Computed values

Q: What does GGA-PBEsol give for ilmenite-type LN (space group R-3, No. 148)?
A: The elastic constant C44 is 21.68 GPa, the Voigt-Reuss-Hill Poisson ratio ν_VRH is 0.304, the isotropic aggregate V_P is 5.644 km/s, the v_t (polycrystal) is 2.994 km/s and the θ_D from elastic constants is 447.6 K.
As measured, LiNbO3 (R3c) has a Poisson's ratio of 0.25, a longitudinal speed of sound of 7.4 km/s, a transverse speed of sound of 3.57 km/s and a Debye temperature of 569.2 K (293 K, from elastic constants, Hill average from single-crystal elastic constants, resonance).

Q: What does SevenNet-0 (machine-learned potential) give for B8N4As3P (space group R3m, No. 160) (remark: doubtful: it relaxed to a cell whose proportions differ from the given one's by over 8%)?
A: The elastic constant C44 is 102.5 GPa, the highest zone-center phonon frequency of the computed cell is 1211 cm^-1 and the ΔE_mix vs. R3m B2NP and R3m B2NAs is -1.053 meV/atom.

Q: What does MACE-MPA-0+D3(BJ) (machine-learned potential) give for BiSbSe2Te (space group R3m)?
A: The elastic constant C44 is 19.31 GPa.

Q: What does MACE-MPA-0 (machine-learned potential) give for ordered SnSi1.5Ge0.5C2 (space group R3m, No. 160)?
A: The elastic constant C44 is 47.78 GPa.

Task: estimate the PET-OMat-S (machine-learned potential) result for ordered Mg0.25Cd0.5Zn0.25S (space group I-4, No. 82).
Answer: elastic constant C44 30.09 GPa, highest zone-center phonon frequency of the computed cell 337.0 cm^-1, Voigt-Reuss-Hill Poisson ratio ν_VRH 0.332, isotropic aggregate V_P 4.703 km/s, v_t (polycrystal) 2.361 km/s and θ_D from elastic constants 274.1 K

Task: estimate the GGA-PBEsol result for AlIn2As2Sb (space group P3m1, No. 156).
Answer: elastic constant C44 22.78 GPa, Voigt-Reuss-Hill Poisson ratio ν_VRH 0.294, H_V (empirical estimate) 3.900 GPa, isotropic aggregate V_P 4.160 km/s, v_t (polycrystal) 2.247 km/s and θ_D from elastic constants 244.2 K

Q: What does PET-OMat-S (machine-learned potential) give for WGeSi (space group I4mm, No. 107)?
A: The elastic constant C44 is 143.2 GPa.

Q: What does EAM (force field) give for Pd4NiCo3 (space group R-3m, No. 166)?
A: The elastic constant C44 is 53.66 GPa, the highest zone-center phonon frequency of the computed cell is 263.2 cm^-1, the ΔE_mix vs. R-3m CoPd and R-3m NiPd is 0.403 meV/atom, the Voigt-Reuss-Hill Poisson ratio ν_VRH is 0.352, the isotropic aggregate V_P is 5.023 km/s and the v_t (polycrystal) is 2.401 km/s.

Q: What does SevenNet-0 (machine-learned potential) give for Co2Rh (space group P-3m1, No. 164)?
A: The elastic constant C44 is 58.18 GPa.

Task: estimate the PBE+D3(BJ) result for ordered Ta0.5Nb0.5SeTe (space group P-6m2, No. 187).
Answer: elastic constant C44 10.70 GPa and Voigt-Reuss-Hill Poisson ratio ν_VRH 0.324

Task: estimate the GGA-PBEsol result for InAgAu (space group F-43m, No. 216).
Answer: elastic constant C44 1.24 GPa, Voigt-Reuss-Hill Poisson ratio ν_VRH 0.494 and isotropic aggregate V_P 2.903 km/s

Q: What does MACE-MPA-0 (machine-learned potential) give for NiPtFeMn (space group R3m, No. 160) (remark: not the ground state)?
A: The elastic constant C44 is 59.44 GPa, the Voigt-Reuss-Hill Poisson ratio ν_VRH is 0.300, the isotropic aggregate V_P is 4.274 km/s, the v_t (polycrystal) is 2.284 km/s and the θ_D from elastic constants is 323.6 K.

Task: estimate the MACE-MPA-0+D3(BJ) (machine-learned potential) result for ordered Na0.5Li0.5Ta0.5Nb0.5O3 (space group R3, No. 146).
Answer: elastic constant C44 60.82 GPa, highest zone-center phonon frequency of the computed cell 911.8 cm^-1, ΔE_mix vs. R3 NaLiNb2O6 and R3 NaLiTa2O6 -3.701 meV/atom, Voigt-Reuss-Hill Poisson ratio ν_VRH 0.252, isotropic aggregate V_P 5.858 km/s and v_t (polycrystal) 3.375 km/s

Q: What does SevenNet-0 (machine-learned potential) give for CuIrO3 (space group R-3c)?
A: The elastic constant C44 is 48.50 GPa and the highest zone-center phonon frequency of the computed cell is 534.1 cm^-1.

Q: What does GGA-PBEsol give for Al2InScO6 (space group R3, No. 146)?
A: The elastic constant C44 is 94.15 GPa, the highest zone-center phonon frequency of the computed cell is 683.6 cm^-1, the Voigt-Reuss-Hill Poisson ratio ν_VRH is 0.295, the isotropic aggregate V_P is 8.169 km/s, the v_t (polycrystal) is 4.407 km/s and the θ_D from elastic constants is 673.3 K.

Q: What does PET-OMAD-S (machine-learned potential) give for ordered InAs0.375P0.125Sb0.5 (space group P3m1, No. 156)?
A: The elastic constant C44 is 17.86 GPa, the highest zone-center phonon frequency of the computed cell is 292.1 cm^-1 and the ΔE_mix vs. P3m1 In2AsSb and P3m1 In2PSb is -0.311 meV/atom.

Task: estimate the PET-OMat-S+D3(BJ) (machine-learned potential) result for ordered Mg0.2Cd0.8S0.8Te0.2 (space group I-4m2, No. 119).
Answer: elastic constant C44 18.99 GPa, Voigt-Reuss-Hill Poisson ratio ν_VRH 0.379, isotropic aggregate V_P 3.980 km/s, v_t (polycrystal) 1.758 km/s and θ_D from elastic constants 198.7 K

Task: estimate the SevenNet-0 (machine-learned potential) result for Al4Cd (space group R-3m, No. 166).
Answer: elastic constant C44 7.23 GPa

Q: What does PET-OMat-S (machine-learned potential) give for Mo3TaN4 (space group P-6m2, No. 187)?
A: The elastic constant C44 is 237.3 GPa and the Voigt-Reuss-Hill Poisson ratio ν_VRH is 0.241.

Task: estimate the PET-OMat-S (machine-learned potential) result for Pb7S6Se (space group R-3m, No. 166).
Answer: elastic constant C44 40.39 GPa and Voigt-Reuss-Hill Poisson ratio ν_VRH 0.273

Q: What does SevenNet-l3i5 (machine-learned potential) give for ZnGeN2 (space group R3m)?
A: The elastic constant C44 is 66.72 GPa.

Task: estimate the GGA-PBE result for MoTiC (space group P3m1, No. 156).
Answer: elastic constant C44 13.75 GPa

Q: What does MACE-MPA-0 (machine-learned potential) give for InAl2GaO6 (space group R3)?
A: The elastic constant C44 is 89.42 GPa, the highest zone-center phonon frequency of the computed cell is 671.5 cm^-1, the ΔE_mix vs. R3 InGa3O6 and R3 InAl3O6 is 0.558 meV/atom, the Voigt-Reuss-Hill Poisson ratio ν_VRH is 0.281, the isotropic aggregate V_P is 7.618 km/s and the v_t (polycrystal) is 4.203 km/s.

Q: What does MACE-MPA-0 (machine-learned potential) give for BaNa4K (space group P-6m2, No. 187)?
A: The elastic constant C44 is 3.16 GPa and the Voigt-Reuss-Hill Poisson ratio ν_VRH is 0.295.

Task: estimate the MACE-MPA-0+D3(BJ) (machine-learned potential) result for ordered Hg0.2Zn0.8Te (space group R3m, No. 160).
Answer: elastic constant C44 15.51 GPa

Q: What does PET-OMat-S (machine-learned potential) give for Ni2TiBe (space group P4/mmm, No. 123)?
A: The elastic constant C44 is 95.32 GPa.

Task: estimate the PET-OMat-S (machine-learned potential) result for Sn2Mn3Ta3 (space group P-6m2, No. 187).
Answer: elastic constant C44 29.95 GPa, highest zone-center phonon frequency of the computed cell 203.9 cm^-1, Voigt-Reuss-Hill Poisson ratio ν_VRH 0.347, isotropic aggregate V_P 3.864 km/s, v_t (polycrystal) 1.871 km/s and θ_D from elastic constants 241.8 K

Task: estimate the SevenNet-l3i5 (machine-learned potential) result for ordered ZnS0.8Te0.2 (space group I-4m2, No. 119).
Answer: elastic constant C44 31.92 GPa

Q: What does SevenNet-0 (machine-learned potential) give for GaBiO3 (space group R32, No. 155)?
A: The elastic constant C44 is 34.56 GPa and the highest zone-center phonon frequency of the computed cell is 562.1 cm^-1.

Task: estimate the GGA-PBEsol result for ordered Cd0.5Zn0.5O (space group P-4m2, No. 115) (remark: doubtful).
Answer: elastic constant C44 37.61 GPa, Voigt-Reuss-Hill Poisson ratio ν_VRH 0.406, isotropic aggregate V_P 4.991 km/s, v_t (polycrystal) 1.986 km/s and θ_D from elastic constants 278.6 K

Task: estimate the MACE-MPA-0 (machine-learned potential) result for Mn6NdSi6 (space group P6/mmm, No. 191).
Answer: elastic constant C44 86.38 GPa, highest zone-center phonon frequency of the computed cell 457.9 cm^-1, Voigt-Reuss-Hill Poisson ratio ν_VRH 0.244, isotropic aggregate V_P 6.138 km/s, v_t (polycrystal) 3.573 km/s and θ_D from elastic constants 495.0 K

Task: estimate the MACE-MPA-0 (machine-learned potential) result for GaScO3 (space group R32).
Answer: elastic constant C44 68.37 GPa, highest zone-center phonon frequency of the computed cell 628.1 cm^-1, Voigt-Reuss-Hill Poisson ratio ν_VRH 0.311, isotropic aggregate V_P 7.536 km/s, v_t (polycrystal) 3.943 km/s and θ_D from elastic constants 590.6 K